Simulation summary

Compound, Symmetry, Theory, Result
ScOs3B4, Cmcm, r²SCAN, permittivity at 633 nm (ε1) 21; permittivity at 633 nm (ε2) 14
Rb2CrPu3O12, C2/m, r²SCAN, net magnetic moment 0.4 μB per atom
Ba2AgGa3Ge4, P-4m2, r²SCAN, unscreened plasma energy of free electrons 4.46 eV; least unscreened plasma energy over polarisations 1.45 eV; lowest plasmon 12.17 eV; sunlight absorbed by an opaque piece 42 %; daylight through a 10 nm film 21 %; width of hyperbolic range 0.31 eV
Cs3AuTe2, R-3c, r²SCAN+rVV10, hole mass (in the ab plane) 2.5 m_e; hole mass (along c) 3.0 m_e
monoclinic SrPu(PO₄)₂, C2/m, r²SCAN+U, site moments (Pu) 3.55 μB
orthorhombic intermetallic CaAu₄Al, Cmcm, r²SCAN, absorption of a small sphere in water (400 to 700 nm) 23 μm²/μm³; absorption of a small sphere in water (700 to 1350 nm) 2.5 μm²/μm³
monoclinic Y₂RuSnSi (yttrium ruthenium tin silicide), C2/m, r²SCAN, interband ε2 (0.5 eV) 31; interband ε2 (0.75 eV) 29; interband ε2 (1 eV) 24; interband ε2 (1.25 eV) 18; interband ε2 (1.5 eV) 15; interband ε2 (2 eV) 15
KP4N7, Pmn21, r²SCAN, distance to the next valence band 0.00 eV